With MS-PBEl, we obtain for RuAlTi2N4 in P-6m2, hexagonal a calculated energy band gap of 0.00 eV. With DFT-LDA, we obtain for Al2CuPt2CoTi2 in P-4m2, tetragonal (remark: not the ground state) a calculated energy band gap of 0.00 eV. Calculations on Mo3S5Se in R3 with GW (G0W0@r²SCAN) yield a calculated energy band gap of 0.90 eV. Calculations on Hf2Si in P-62m with HSE yield a calculated energy band gap of 0.00 eV. Calculations on Ba2InKBr6 in R3, rhombohedral with SCAN0 yield a calculated energy band gap of 5.42 eV. Calculations on AlMo4W2Ti in R3m, rhombohedral (+2% uniaxial strain along [0001]) with vdW-DF-C09 yield a calculated energy band gap of 0.00 eV. With GGA-PBEsol, we obtain for Zn4HgS3Se2 in Imm2, orthorhombic a calculated energy band gap of 0.82 eV. In experiments on unstrained GaCr2C (Cr2AlC type, P63/mmc), the band gap is 0 eV (a metal, no gap). Calculations on GaCr2C MAX phase in P6_3/mmc, hexagonal (-2% biaxial strain in the (0001) plane) with GGA-PBEsol yield a calculated energy band gap of 0.00 eV. Experimentally, SiC (P63mc) has a band gap of 2.86 eV (α (mainly 6H), 298 K). With r²SCAN0, we obtain for moissanite-6H (SiC) a calculated energy band gap of 3.94 eV. Calculations on NbMo15 in Pm-3m with HISS+SOC yield a calculated energy band gap of 0.00 eV. With HSE, we obtain for GaZn3Ni4Mn4Nb4 in P-43m, cubic a calculated energy band gap of 0.00 eV. With GW (G0W0@HSE06), we obtain for BiSbO2Se in Cmmm, orthorhombic (-0.75% biaxial strain in the (001) plane) a calculated energy band gap of 0.47 eV.